Simulation summary

the reaction Mo((CH3)3CN)2(N(CH3)2)2(g) + 8/3 O3(g) → Mo(s) + 2 CH3C(CH2)CH3(g) + 4 CO2(g) + 7 H2(g) + 2 N2(g) was studied in RPBE//rev-vdW-DF2 (remark: this method missed its lab check, putting depositions too far uphill), where its electronic energy of reaction equals -17.17 eV, its free energy of reaction, ΔGr, at 200 °C and a partial pressure of 1 bar for each gas equals -25.85 eV, its free energy of reaction, ΔGr, at 300 °C and a partial pressure of 1 bar for each gas equals -27.34 eV and its free energy of reaction, ΔGr, at 400 °C and a partial pressure of 1 bar for each gas equals -28.85 eV.